First-principles data

Formula & System & Functional & Remark & Result \\
\hline
gaseous TaOF2 & name: difluorooxotantalum & G0W0@ωB97X-D3(BJ)//ωB97X-D3(BJ) & not checked against measurements & binding energy of the occupied level numbered 1 from the HOMO, degenerate sets counted once 9.4 eV; binding energy of the occupied level numbered 2 from the HOMO, degenerate sets counted once 12.5 eV; binding energy of the occupied level numbered 3 from the HOMO, degenerate sets counted once 12.9 eV; binding energy of the occupied level numbered 4 from the HOMO, degenerate sets counted once 12.9 eV; binding energy of the occupied level numbered 5 from the HOMO, degenerate sets counted once 15.7 eV; binding energy of the occupied level numbered 6 from the HOMO, degenerate sets counted once 16.0 eV \\
gaseous IrO2I & name: iododioxoiridium & G0W0@ωB97X-D3(BJ)//ωB97X-D3(BJ) & not checked against measurements & binding energy of the occupied level numbered 1 from the HOMO, degenerate sets counted once 9.7 eV; binding energy of the occupied level numbered 2 from the HOMO, degenerate sets counted once 10.5 eV; binding energy of the occupied level numbered 3 from the HOMO, degenerate sets counted once 11.1 eV; binding energy of the occupied level numbered 4 from the HOMO, degenerate sets counted once 11.9 eV; binding energy of the occupied level numbered 5 from the HOMO, degenerate sets counted once 12.6 eV; binding energy of the occupied level numbered 6 from the HOMO, degenerate sets counted once 13.0 eV \\
gaseous WO2 & name: tungsten dioxide & G0W0@ωB97X-D3(BJ)//ωB97X-D3(BJ) & not checked against measurements; spin-contaminated & binding energy of the occupied level numbered 1 from the HOMO, degenerate sets counted once 8.9 eV; binding energy of the occupied level numbered 2 from the HOMO, degenerate sets counted once 11.8 eV; binding energy of the occupied level numbered 3 from the HOMO, degenerate sets counted once 13.2 eV; binding energy of the occupied level numbered 4 from the HOMO, degenerate sets counted once 13.7 eV; binding energy of the occupied level numbered 5 from the HOMO, degenerate sets counted once 14.4 eV; binding energy of the occupied level numbered 6 from the HOMO, degenerate sets counted once 14.8 eV \\
gaseous TiMe4 & name: tetramethyltitanium & G0W0@ωB97X-D3(BJ)//ωB97X-D3(BJ) & not checked against measurements & binding energy of the occupied level numbered 1 from the HOMO, degenerate sets counted once 9.6 eV; binding energy of the occupied level numbered 2 from the HOMO, degenerate sets counted once 10.4 eV; binding energy of the occupied level numbered 3 from the HOMO, degenerate sets counted once 13.4 eV; binding energy of the occupied level numbered 4 from the HOMO, degenerate sets counted once 13.9 eV; binding energy of the occupied level numbered 5 from the HOMO, degenerate sets counted once 21.5 eV \\
gaseous AsMe2(NCO) & name: (isocyanato)dimethylarsine & G0W0@ωB97X-D3(BJ)//ωB97X-D3(BJ) & - & binding energy of the occupied level numbered 1 from the HOMO, degenerate sets counted once 9.3 eV; binding energy of the occupied level numbered 2 from the HOMO, degenerate sets counted once 10.5 eV; binding energy of the occupied level numbered 3 from the HOMO, degenerate sets counted once 11.8 eV; binding energy of the occupied level numbered 4 from the HOMO, degenerate sets counted once 12.3 eV; binding energy of the occupied level numbered 5 from the HOMO, degenerate sets counted once 14.1 eV; binding energy of the occupied level numbered 6 from the HOMO, degenerate sets counted once 14.5 eV \\
gaseous Ti(NEt2)4 & name: tetrakis(diethylamido)titanium & G0W0@ωB97X-D3(BJ)//ωB97X-D3(BJ) & not checked against measurements & binding energy of the occupied level numbered 1 from the HOMO, degenerate sets counted once 7.4 eV; binding energy of the occupied level numbered 2 from the HOMO, degenerate sets counted once 8.2 eV; binding energy of the occupied level numbered 3 from the HOMO, degenerate sets counted once 10.2 eV; binding energy of the occupied level numbered 4 from the HOMO, degenerate sets counted once 10.3 eV; binding energy of the occupied level numbered 5 from the HOMO, degenerate sets counted once 10.6 eV; binding energy of the occupied level numbered 6 from the HOMO, degenerate sets counted once 11.8 eV \\
gaseous NiCl2(NCMe) & name: (acetonitrile)dichloronickel & G0W0@ωB97X-D3(BJ)//ωB97X-D3(BJ) & not checked against measurements & binding energy of the occupied level numbered 1 from the HOMO, degenerate sets counted once 10.0 eV; binding energy of the occupied level numbered 2 from the HOMO, degenerate sets counted once 10.3 eV; binding energy of the occupied level numbered 3 from the HOMO, degenerate sets counted once 10.4 eV; binding energy of the occupied level numbered 4 from the HOMO, degenerate sets counted once 10.5 eV; binding energy of the occupied level numbered 5 from the HOMO, degenerate sets counted once 10.6 eV; binding energy of the occupied level numbered 6 from the HOMO, degenerate sets counted once 10.9 eV \\
gaseous Ta(CH2SiMe3)Cl4 & name: tetrachloro(trimethylsilylmethyl)tantalum & G0W0@ωB97X-D3(BJ)//ωB97X-D3(BJ) & not checked against measurements & binding energy of the occupied level numbered 1 from the HOMO, degenerate sets counted once 10.5 eV; binding energy of the occupied level numbered 2 from the HOMO, degenerate sets counted once 11.0 eV; binding energy of the occupied level numbered 3 from the HOMO, degenerate sets counted once 11.1 eV; binding energy of the occupied level numbered 4 from the HOMO, degenerate sets counted once 11.4 eV; binding energy of the occupied level numbered 5 from the HOMO, degenerate sets counted once 11.7 eV; binding energy of the occupied level numbered 6 from the HOMO, degenerate sets counted once 12.0 eV \\